Computed values

Crystal	Symmetry	Functional	Calculated band-gap energy [eV]
monoclinic Be3MgTe4	C2	G0W0 with spin-orbit coupling	3.1